LDA gives CdZn2SSe2 in I-4m2 an electron effective mass of 0.09 electron masses. PBEsol predicts that Ag4Cd2Si2SeSTe6 in P1 (remark: doubtful: the gap is so narrow that the bands may be inverted) has an electron effective mass of 0.08 electron masses. HSE06 gives Li4Si2Se5S in No. 8 (remark: doubtful) an electron effective mass of 0.52 electron masses. PBEsol gives Cu3Sc2InO6 (copper scandium indium oxide) in No. 12 an electron effective mass of 0.76 electron masses.